Simulation summary

orthorhombic Hf0.5Zr0.5O2 sandwiched between W(001) electrodes with 6.0 additional O atoms/nm², W atom (bonded to 12 W at 2.61 to 3.30 Å; 3.4 Å from the defect's centre; 1.5 Å into the electrode from the electrode's outer plane that the polarization points towards) at Al on W's site (0.6 Å outside the electrode's outer plane that the polarization points towards) in a stack; PBEsol ΔSCF on r2SCAN geometries (remark: atoms' shifts narrowly missed their lab check; one small model of the interface; the stack has a lower, rebuilt form); W 4f BE shift vs. the same atom without the defect: 0.08 eV; W 4f ΔBE, initial-state part (with defect minus without, same atom): 0.18 eV; final-state contribution to the W 4f core-level shift relative to the same atom without the defect: -0.10 eV
2H-tungsten(IV) selenide, Nb_W-O_Se, 2H polytype, at the measured lattice, charge -1, atom: W with 1 O at 2.06 Å and 5 Se at 2.52 to 2.54 Å, 2.1 Å from the defect; PBEsol ΔSCF on r2SCAN geometries (remark: such values missed their lab check, which had only other elements); W 4f core-level binding energy shift from the defect-free crystal: -0.15 eV